At the GGA-PBEsol level, Ti4CuZn (space group P4/mmm) shows a DOS within ~0.4 eV of E_F of 0.912 states/eV per atom and an ω_max(Γ) of the simulation cell of 288.9 cm⁻¹.